First-principles data

| Crystal | Symmetry | System | Method | Remark | Result |
|---|---|---|---|---|---|
| Pca2₁ HfO$_2$ with La on 12.5% and Mo on 6.25% of the cation sites | - | unstressed, one Hf$_{26}$La$_4$Mo$_2$O$_{64}$ special quasi-random structure, single-domain, long axis labelled 1, positive 3 along the polarization relative to the fluorite parent phase | DFT-PBEsol | not checked against measurements | piezoelectric coefficient e$_{33}$ -1.63 C/m²; piezoelectric coefficient e$_{31}$ -2.14 C/m²; piezoelectric coefficient e$_{32}$ -1.30 C/m²; piezoelectric coefficient e$_{15}$ -0.23 C/m²; piezoelectric coefficient e$_{24}$ 0.64 C/m² |
| S adsorbed on clean Al(100), coverage 9.4 nm⁻² | - | reaction H2S(g) → S(surface) + H2(g), 1.27 nm² supercell | rev-vdW-DF2//r2SCAN+rVV10 | r2SCAN+rVV10 missed its lab check; a rebuilt layer, which a real surface needn't reach | cumulative average reaction energy up to this coverage, starting from zero -1.76 eV |
| titanium carbosilicide (Ti$_3$SiC$_2$) | P6$_3$/mmc | gold interstitial defect ($\mathrm{Au_{i}}$) | DFT-r2SCAN | not checked against measurements | dissolution energy of Au, referenced to bulk Au 1.33 eV |
| single W adatom on Au-substituted Cu(100) (Au in 1/4 of the top layer) | - | - | DFT-PBEsol | not checked against measurements; the adatom is metastable, as it's lower once it enters or rearranges the surface; it may sink or react before it hops; the adatom is partly embedded, or the surface buckles under it; functionals disagree on its spin; the added element's arrangement is assumed | adatom migration barrier for hopping in the most favorable direction 0.684 eV; exchange-mechanism migration barrier of the adatom at the surface 0.112 eV |